Calculated properties

| crystal | space group | case | method | remark | result |
|---|---|---|---|---|---|
| Ti2NbAl5 | I4/mmm | - | r²SCAN | - | bulk modulus 128 GPa |
| monoclinic La3Rh2ZnGa2 | Cm, no. 8 | - | PET-OMat-S (machine-learned potential) | - | energy of formation -0.62 eV/atom |
| Ga2S2Te | R-3m | -1% biaxial strain in the (0001) plane | r2SCAN+D3(BJ) | - | volume 21.1 Å³/atom |
| rhombohedral PbCd3S3Se | R3m, no. 160 | - | M06-SX | - | calculated band gap 1.90 eV |
| CoCu2Al4 | R-3m | - | SevenNet-0 (machine-learned potential) | - | energy of formation -0.19 eV/atom |
| CoNi2Ga | P4/mmm | - | WC | - | calculated band gap 0.00 eV |
| trigonal InGa3Al4N8 | P3m1, no. 156 | - | EV93 | - | mean electron mass 0.33 m_e |
| Cu2Te | P4/nmm | - | HSE06+D3(BJ) | doubtful: it includes the strain energy of another functional's geometry | energy relative to the C2/m structure -17.90 meV/atom |